DFT results

Calculations on K2NaIBr2 (Immm) with DFT (PBEsol) yield a static permittivity of 6. With DFT (r2SCAN), we obtain for CaBeSi2N4 (I-4) a static permittivity of 22.